{"compound": "wurtzite Al₀.₆₇Sc₀.₃₃N in which Mg replaces 18.8% of the cations and 6.25% of the N sites are left vacant for charge compensation", "system": "fully relaxed, single Al₂₃Sc₁₆Mg₉N₄₅ SQS, single domain", "method": "r2SCAN+rVV10", "remark": "not checked against measurements", "33 component of the piezoelectric stress tensor e [C/m2]": 2.91, "31 component of the piezoelectric stress tensor e [C/m2]": -0.48, "15 component of the piezoelectric stress tensor e [C/m2]": -0.17, "substrate-clamped piezoelectric coefficient (e31,f) [C/m2]": -3.14}
{"compound": "polar orthorhombic Hf₀.₅Zr₀.₅O₂ (space group 29) with cation-site In at 12.5% and compensating O vacancies on 3.12% of the O sublattice", "system": "cell and ions relaxed to zero stress, single Hf₁₄Zr₁₄In₄O₆₂ SQS cell, single-domain state, 1 along the long axis, 3 along P measured from the fluorite phase", "method": "LDA", "remark": "not checked against measurements; the polar phase is strongly distorted; functionals disagree widely", "33 component of the piezoelectric stress tensor e [C/m2]": -0.23}
{"compound": "wurtzite GaN with Be on 18.8% of the cation sites and compensating vacancies on 6.25% of the N sites", "system": "stress-free, one quasi-random Ga39Be9N45 cell, single domain", "method": "r2SCAN+rVV10", "remark": "not checked against measurements", "33 component of the piezoelectric stress tensor e [C/m2]": 0.76, "31 component of the piezoelectric stress tensor e [C/m2]": -0.45, "15 component of the piezoelectric stress tensor e [C/m2]": -0.26, "substrate-clamped piezoelectric coefficient (e31,f) [C/m2]": -0.65}
{"compound": "HfO₂ in the polar orthorhombic Pca2_1 structure with Si replacing 6.25% of the cations, the dopants filling adjacent (001) cation planes of the polar phase in turn", "system": "fully relaxed (zero stress), Hf₃₀Si₂O₆₄ supercell, single ferroelectric domain, Voigt axes 1 ∥ long lattice vector and 3 ∥ P counted from fluorite", "method": "HSE06", "remark": "not checked against measurements", "33 component of the piezoelectric stress tensor e [C/m2]": -1.51, "31 component of the piezoelectric stress tensor e [C/m2]": -2.64, "32 component of the piezoelectric stress tensor e [C/m2]": -1.37, "15 component of the piezoelectric stress tensor e [C/m2]": -0.46, "24 component of the piezoelectric stress tensor e [C/m2]": 0.40}
{"compound": "Y-doped wurtzite GaN with Y on 33.3% of cation sites", "system": "(0001) thin film under 0% biaxial strain, one quasirandom Ga₃₂Y₁₆N₄₈ supercell, monodomain state", "method": "r²SCAN", "remark": "not checked against measurements", "33 component of the piezoelectric stress tensor e [C/m2]": 1.81, "31 component of the piezoelectric stress tensor e [C/m2]": -0.67, "15 component of the piezoelectric stress tensor e [C/m2]": -0.35, "substrate-clamped piezoelectric coefficient (e31,f) [C/m2]": -1.64}
{"compound": "wurtzite GaN with Sc on 25% of the cation sites", "system": "(0001) film at +1% biaxial strain, one quasi-random Ga36Sc12N48 cell, single domain", "method": "r2SCAN+rVV10", "remark": "not checked against measurements", "33 component of the piezoelectric stress tensor e [C/m2]": 1.80, "31 component of the piezoelectric stress tensor e [C/m2]": -0.47, "15 component of the piezoelectric stress tensor e [C/m2]": -0.22, "substrate-clamped piezoelectric coefficient (e31,f) [C/m2]": -1.32}
{"compound": "B-doped wurtzite GaN with B on 16.7% of cation sites", "system": "(0001) thin film under -1% biaxial strain, one quasirandom Ga₄₀B₈N₄₈ supercell, monodomain state", "method": "PBEsol", "remark": "not checked against measurements; functionals disagree widely", "33 component of the piezoelectric stress tensor e [C/m2]": -0.15}
{"compound": "wurtzite GaN carrying Mg on the cation sublattice at 8.33% site occupancy and O on the anion sublattice at 8.33% site occupancy", "system": "fully relaxed, single Ga₄₄Mg₄N₄₄O₄ SQS, single domain", "method": "HSE06", "remark": "not checked against measurements", "33 component of the piezoelectric stress tensor e [C/m2]": 0.85, "31 component of the piezoelectric stress tensor e [C/m2]": -0.45, "15 component of the piezoelectric stress tensor e [C/m2]": -0.31, "substrate-clamped piezoelectric coefficient (e31,f) [C/m2]": -0.67}
{"compound": "Mg-doped wurtzite BeO with Mg on 4.17% of cation sites", "system": "fully relaxed, single Be₄₆Mg₂O₄₈ SQS, single domain", "method": "r2SCAN+rVV10", "remark": "not checked against measurements", "33 component of the piezoelectric stress tensor e [C/m2]": 0.48, "31 component of the piezoelectric stress tensor e [C/m2]": -0.25, "15 component of the piezoelectric stress tensor e [C/m2]": -0.09, "substrate-clamped piezoelectric coefficient (e31,f) [C/m2]": -0.35}
{"compound": "wurtzite-structure ZnO", "system": "(0001) film, equibiaxial in-plane strain -3%, uniformly polarized single domain", "method": "r²SCAN", "remark": "not checked against measurements", "33 component of the piezoelectric stress tensor e [C/m2]": 0.95, "31 component of the piezoelectric stress tensor e [C/m2]": -0.85, "15 component of the piezoelectric stress tensor e [C/m2]": -0.63, "substrate-clamped piezoelectric coefficient (e31,f) [C/m2]": -1.27}
{"compound": "wurtzite GaN with Si on 18.8% of the cation sites and compensating vacancies on 6.25% of the cation sites", "system": "stress-free, one quasi-random Ga36Si9N48 cell, single domain", "method": "LDA", "remark": "not checked against measurements", "33 component of the piezoelectric stress tensor e [C/m2]": 0.86, "31 component of the piezoelectric stress tensor e [C/m2]": -0.46, "15 component of the piezoelectric stress tensor e [C/m2]": -0.32, "substrate-clamped piezoelectric coefficient (e31,f) [C/m2]": -0.67}
{"compound": "Hf₀.₅Zr₀.₅O₂:Ti (Pca2₁, Ti on 6.25% of cation sites)", "system": "ε_biax = +3%, (001) film, one Hf₁₅Zr₁₅Ti₂O₆₄ SQS, monodomain, axes: 1 long, 3 along P (P = 0 in fluorite)", "method": "LDA", "remark": "not checked against measurements", "33 component of the piezoelectric stress tensor e [C/m2]": -2.48, "31 component of the piezoelectric stress tensor e [C/m2]": -3.55, "32 component of the piezoelectric stress tensor e [C/m2]": -2.23, "15 component of the piezoelectric stress tensor e [C/m2]": -0.76, "24 component of the piezoelectric stress tensor e [C/m2]": 0.52}
{"compound": "AlN (wurtzite), Mg content 12.5% and Si content 12.5% of cation sites", "system": "fully relaxed, single Al₃₆Mg₆Si₆N₄₈ SQS, single domain", "method": "r2SCAN+rVV10", "remark": "not checked against measurements", "33 component of the piezoelectric stress tensor e [C/m2]": 1.48, "31 component of the piezoelectric stress tensor e [C/m2]": -0.58, "15 component of the piezoelectric stress tensor e [C/m2]": -0.32, "substrate-clamped piezoelectric coefficient (e31,f) [C/m2]": -1.03}
{"compound": "Pca2_1 ZrO₂:(Gd,Ga) with 3.12% Gd and 3.12% Ga on the cation sublattice and 1.56% charge-compensating V_O on the O sublattice", "system": "cell and ions relaxed to zero stress, single Zr₃₀GdGaO₆₃ SQS cell, single-domain state, 1 along the long axis, 3 along P measured from the fluorite phase", "method": "LDA", "remark": "not checked against measurements", "33 component of the piezoelectric stress tensor e [C/m2]": -1.37, "31 component of the piezoelectric stress tensor e [C/m2]": -0.09, "32 component of the piezoelectric stress tensor e [C/m2]": -1.49, "15 component of the piezoelectric stress tensor e [C/m2]": 0.07, "24 component of the piezoelectric stress tensor e [C/m2]": 0.97}
{"compound": "GaN (wurtzite), Mg content 8.33% and Ge content 8.33% of cation sites", "system": "fully relaxed, single Ga₄₀Mg₄Ge₄N₄₈ SQS, single domain", "method": "HSE06", "remark": "not checked against measurements", "33 component of the piezoelectric stress tensor e [C/m2]": 0.79, "31 component of the piezoelectric stress tensor e [C/m2]": -0.42, "15 component of the piezoelectric stress tensor e [C/m2]": -0.30, "substrate-clamped piezoelectric coefficient (e31,f) [C/m2]": -0.62}
{"compound": "polar orthorhombic (Pca21) Hf0.5Zr0.5O2 with Mg on 3.12% of the cation sites and compensating vacancies on 1.56% of the O sites", "system": "(001) film at -2% biaxial strain, one quasi-random Zr16Hf15MgO63 cell, single domain, axis 1 the long one and 3 along the polarization as counted from fluorite", "method": "PBEsol", "remark": "not checked against measurements; functionals disagree widely", "33 component of the piezoelectric stress tensor e [C/m2]": -0.60}
{"compound": "polar orthorhombic HfO₂ (space group 29) with cation-site Mg at 3.12% and compensating O vacancies on 1.56% of the O sublattice", "system": "ε_biax = -2%, (111) film, one Hf₃₁MgO₆₃ SQS, monodomain, axes: 1 long, 3 along P (P = 0 in fluorite)", "method": "LDA", "remark": "not checked against measurements", "33 component of the piezoelectric stress tensor e [C/m2]": -1.76, "31 component of the piezoelectric stress tensor e [C/m2]": -0.90, "32 component of the piezoelectric stress tensor e [C/m2]": -1.42, "15 component of the piezoelectric stress tensor e [C/m2]": -0.10, "24 component of the piezoelectric stress tensor e [C/m2]": 0.72}
{"compound": "La-doped wurtzite Al₀.₆₇Sc₀.₃₃N with La on 8.33% of cation sites", "system": "(0001) thin film under -2% biaxial strain, one quasirandom Al₂₈Sc₁₆La₄N₄₈ supercell, monodomain state", "method": "r2SCAN+rVV10", "remark": "not checked against measurements", "33 component of the piezoelectric stress tensor e [C/m2]": 1.95, "31 component of the piezoelectric stress tensor e [C/m2]": -0.66, "15 component of the piezoelectric stress tensor e [C/m2]": -0.61, "substrate-clamped piezoelectric coefficient (e31,f) [C/m2]": -1.63}
{"compound": "AlN (wurtzite), Mg content 12.5% and Zr content 12.5% of cation sites", "system": "fully relaxed, single Al₃₆Mg₆Zr₆N₄₈ SQS, single domain", "method": "r2SCAN+rVV10", "remark": "not checked against measurements", "33 component of the piezoelectric stress tensor e [C/m2]": 2.44, "31 component of the piezoelectric stress tensor e [C/m2]": -0.76, "15 component of the piezoelectric stress tensor e [C/m2]": -0.28, "substrate-clamped piezoelectric coefficient (e31,f) [C/m2]": -1.94}
{"compound": "AlN in the wurtzite structure with 4.17% C and 4.17% O anion substitution", "system": "σ = 0, Al₄₈C₂N₄₄O₂ supercell, monodomain", "method": "LDA", "remark": "not checked against measurements", "33 component of the piezoelectric stress tensor e [C/m2]": 1.75, "31 component of the piezoelectric stress tensor e [C/m2]": -0.67, "15 component of the piezoelectric stress tensor e [C/m2]": -0.35, "substrate-clamped piezoelectric coefficient (e31,f) [C/m2]": -1.23}
{"compound": "wurtzite AlN with B on 2.08% of the cation sites", "system": "stress-free, one quasi-random Al47BN48 cell, single domain", "method": "r²SCAN", "remark": "not checked against measurements", "33 component of the piezoelectric stress tensor e [C/m2]": 1.44, "31 component of the piezoelectric stress tensor e [C/m2]": -0.56, "15 component of the piezoelectric stress tensor e [C/m2]": -0.28, "substrate-clamped piezoelectric coefficient (e31,f) [C/m2]": -0.96}
{"compound": "polar orthorhombic (Pca21) HfO2 with Ti on 12.5% of the cation sites", "system": "(111) film at -2% biaxial strain, one quasi-random Hf28Ti4O64 cell, single domain, axis 1 the long one and 3 along the polarization as counted from fluorite", "method": "r²SCAN", "remark": "not checked against measurements", "33 component of the piezoelectric stress tensor e [C/m2]": -1.67, "31 component of the piezoelectric stress tensor e [C/m2]": -2.14, "32 component of the piezoelectric stress tensor e [C/m2]": -1.87, "15 component of the piezoelectric stress tensor e [C/m2]": -0.36, "24 component of the piezoelectric stress tensor e [C/m2]": 0.81}
{"compound": "Pca2_1 ZrO₂:(Y,Gd) with 6.25% Y and 6.25% Gd on the cation sublattice and 3.12% charge-compensating V_O on the O sublattice", "system": "cell and ions relaxed to zero stress, single Zr₂₈Y₂Gd₂O₆₂ SQS cell, single-domain state, 1 along the long axis, 3 along P measured from the fluorite phase", "method": "LDA", "remark": "not checked against measurements; a more distorted form of the stress-free polar phase is lower", "33 component of the piezoelectric stress tensor e [C/m2]": -0.70, "31 component of the piezoelectric stress tensor e [C/m2]": 2.54, "32 component of the piezoelectric stress tensor e [C/m2]": -0.97, "15 component of the piezoelectric stress tensor e [C/m2]": 0.20, "24 component of the piezoelectric stress tensor e [C/m2]": 0.98}
{"compound": "tin-doped wurtzite Zn₀.₆₇Mg₀.₃₃O (2.08% of the cation sites) with 2.08% compensating cation vacancies", "system": "fully relaxed, single Zn₃₀Mg₁₆SnO₄₈ SQS, single domain", "method": "LDA", "remark": "not checked against measurements; linear only in small strains; functionals disagree widely", "33 component of the piezoelectric stress tensor e [C/m2]": 2.82}